SrCd2Cl6 (Pbcn) by G0W0 with the Bethe-Salpeter equation (from r2SCAN) -> calculated G0W0+BSE optical gap 5.25 eV, lowest direct exciton energy (G0W0+BSE) 5.25 eV, calculated exciton binding energy Eb accounted for in the optical band gap 0.48 eV
Ti6CoAs2 (P-62m) by r2SCAN -> K0 146 GPa
SrAl2Te2Se2(0 1 0) surface (Cccm) by r2SCAN+rVV10 -> surface energy σ 0.39 J/m²
ScRh4Si2 (Pnma) by r2SCAN -> K0 217 GPa